Zr₃Te (I4̄), (121) facet by r²SCAN => specific surface energy 1.36 J/m2
SiAs₄Se₈ (F4̄3m), (100) facet by r2SCAN+rVV10 => specific surface energy 0.26 J/m2
Y₃Ag₃Ga₈ (Immm), (100) facet by GGA-PBEsol => specific surface energy 1.19 J/m2
BaPt2P3 (P21/c), (10-2) surface by r²SCAN => specific surface energy 0.92 J/m2
TiIr₃Al₂ (P4/mmm), (116) facet by r²SCAN => specific surface energy 2.52 J/m2
MgZn2-type ZrTc₂, (112̄0) facet by r²SCAN => specific surface energy 2.63 J/m2
Ag8Cd4PdGe3Te12Se4 (Cm), (20-1) surface by r2SCAN+rVV10 => specific surface energy 0.39 J/m2
beta-NaFeO2-type lithium indium diselenide, (110) facet by r2SCAN+rVV10 => specific surface energy 0.55 J/m2
ordered Hg₀.₅Cd₀.₅Te (P4̄m2), (100) facet by r2SCAN+rVV10 => specific surface energy 0.31 J/m2
Zr₂Zn (I4/mmm), (211) facet by r²SCAN => specific surface energy 1.88 J/m2
Cu₅Au₇ (P4/mmm), (001) facet by r²SCAN => specific surface energy 0.86 J/m2
Sr3Ir (Cmcm), (041) surface by vdW-DF-cx => specific surface energy 0.45 J/m2
Ag₃SnTe₄ (I4̄2m), (101) facet by r²SCAN => specific surface energy 0.26 J/m2
YMnIr (Imma), (001) facet by r²SCAN => specific surface energy 1.66 J/m2
Ta₈Rh (I4/mmm), (310) facet by r²SCAN => specific surface energy 2.88 J/m2
Co₅Ni₇ (Cmmm), (201) facet by r²SCAN => specific surface energy 2.24 J/m2